Compound & Symmetry & Case & measured & Theory & Remark & Result \\
\hline
Cu$_2$ZnSnTeSe$_3$ & No. 8 & - & - & GW (G₀W₀@HSE06) & - & theoretical band gap 0.77 eV \\
Cs$_4$Hg$_2$ZnBi$_2$ & No. 12 & - & - & r2SCAN+rVV10 & - & electric field gradient V$_{zz}$ at Hg -38.3 ×10²¹ V/m²; asymmetry parameter of the electric field gradient at Hg 0.09 \\
Ga2TiO5 & P21 & - & - & r2SCAN & - & electron-polaron mass m$_{pol}$ 7.6 m_0 \\
ZnO & P3m1 & - & - & r2SCAN & - & root-mean-square displacement of Zn along one axis at 298 K 0.087 Å; root-mean-square displacement of O along one axis at 298 K 0.084 Å \\
Ti2V2In & I4/mmm & - & - & r2SCAN & The state that began with all its spins parallel has lost its moments, and lies 36 meV per spin above this order in r2SCAN, which is far more than parallel spins do in the model. So its spins don't follow the model, and none of these values can be relied on & Curie-Weiss temperature θ$_{CW}$ 516 K \\
Nb & - & - & shear modulus 37.2 GPa (293 K, isotropic aggregate), Young's modulus 105 GPa (293 K, isotropic aggregate) & optB88-vdW & - & G (polycrystalline average) 19.7 GPa; effective isotropic Young modulus Y 56.8 GPa \\
CsSnPS$_4$ & No. 62 & - & - & r2SCAN + spin-orbit coupling & - & undoped thermopower at 900 K with ∇T along a -1144 uV/K; intrinsic Seebeck coefficient along the b axis at 900 K 202 uV/K; undoped thermopower at 900 K with ∇T along c -123 uV/K \\
hexagonal TaSi$_2$ & - & - & - & r2SCAN & - & root-mean-square displacement of Ta along one axis at 0 K 0.025 Å; root-mean-square displacement of Si along one axis at 0 K 0.046 Å \\
NaV$_2$Se$_3$S & No. 6 & - & - & r2SCAN & - & spin polarisation P(E$_F$) 95 % \\
BaSb$_2$B$_2$O$_7$ & No. 155 & La-on-Ba substitution, at the allowed chemical potentials that minimize its formation energy & - & r2SCAN with HSE06 band edges & further charges may be stable & E$_{form}$ (E$_F$ at midgap) 0.95 eV \\
UFe5Si3 & P4/mmm & - & - & r2SCAN & - & net magnetization 0.93 μB per atom \\
Ta$_2$PdS$_6$ & No. 12 & vacancy on the Ta sublattice & - & HSE06 & further charges may be stable & trap level E$_t$ − E$_v$ (1−/1+) 0.15 eV; trap depth E$_c$ − E$_t$ (1−/1+) 0.15 eV \\
Rb$_2$EuBr$_4$ & No. 55 & - & - & r2SCAN+U & - & Curie point 0.14 K; molecular-field ordering temperature 0.24 K; Curie-Weiss temperature θ$_{CW}$ 0.24 K; spin-wave bandwidth 0.043 meV; spin wave stiffness parameter D$_{sw}$ 0.086 meV Å²; exchange stiffness 0.00 pJ/m \\
CaLaIr$_4$ & No. 216 & 193Ir nuclear gamma resonance (NGR) spectrum & - & r2SCAN & - & QS(Ir) -3.51 mm/s; electric field gradient V$_{zz}$ at Ir -22.7 ×10²¹ V/m²; asymmetry parameter of the electric field gradient at Ir 0.00 \\
CoNiPt$_6$ & No. 123 & - & - & r2SCAN + spin-orbit coupling & - & Co orbital moment for magnetization along the c axis 0.048 μ_B; Ni orbital moment for magnetization along the c axis 0.044 μ_B; m$_L$(Co) with spins along the a direction 0.054 μ_B; m$_L$(Ni) with spins along the a direction 0.014 μ_B \\
WSeS & No. 187 & vacancy on the W sublattice, Wyckoff position 1d (1/3, 2/3, 0.5) & - & HSE06 & further charges may be stable & trap level E$_t$ − E$_v$ (0/1+) 0.20 eV \\
Y$_5$Si$_2$Bi & No. 140 & neutral vacancy on the Bi sublattice, μ_Bi at the Bi-rich limit & - & r2SCAN & ends as Si on Bi's site, 4.5 Å from a vacancy of Si & defect formation energy 3.58 eV \\
Y$_2$FeIn & No. 123 & - & - & r2SCAN + spin-orbit coupling & - & MAE density -1.30 MJ/m³; magnetocrystalline anisotropy energy -0.78 meV per magnetic atom \\
Cu$_2$ZrSeS$_2$ & No. 12 & - & - & r2SCAN + spin-orbit coupling & The undoped crystal's own electrons and holes change the coefficient by 10 μV/K or more up to 10¹⁸ per cm³ at 600 K and up to 10¹⁹ at 900 K, and the second set's often at heavier doping and lower temperature too. Those values hang on the gap, and on giving electrons and holes the same relaxation time. r2SCAN usually makes a gap too narrow. HSE06 gives these bands a gap of 1.23 eV & Seebeck coeff. (intrinsic, 3rd most conductive direction, 300 K) 405 uV/K \\
Ba4Pt2Ag5 & P2/m & - & - & r2SCAN & - & electric field gradient V$_{zz}$ at Pt 26.7 ×10²¹ V/m²; asymmetry parameter of the electric field gradient at Pt 0.31 \\
NbIr on 4H-SiC(000-1) & - & - & - & r2SCAN with HSE06 band edges & this method failed its lab check & n-type barrier height 1.11 eV; p-type barrier height 2.03 eV \\
TbNpPo$_4$ & No. 44 & - & - & r2SCAN+rVV10 & - & DOS at the Fermi level (SOC included) 0.32 per eV per atom \\
Cs$_2$UO$_2$Cl$_4$ & No. 12 & p-type carriers & - & HSE06 + spin-orbit coupling & The holes are so heavy that they may hop rather than move in bands, which the calculation assumes & peak thermoelectric power factor per relaxation time at 300 K 10 ×10¹⁰ W/(m K² s); peak thermoelectric power factor per relaxation time at 600 K 12 ×10¹⁰ W/(m K² s); peak thermoelectric power factor per relaxation time at 900 K 13 ×10¹⁰ W/(m K² s) \\
MnPdSi & Pnma & - & - & r2SCAN + spin-orbit coupling & - & orbital magnetic moment of manganese with spins along the b axis 0.011 μ_B; m$_L$(Mn) with spins along the a direction 0.013 μ_B \\